DFT results

crystal & symmetry & theory & result \\
\hline
AgZn₃BS₅ & P1 & r2SCANh & formation energy per atom -0.73 eV/atom \\
Y₂GeCl₂ & P-3m1 & HSEsol & magnetic moment per atom 0.00 μB/atom \\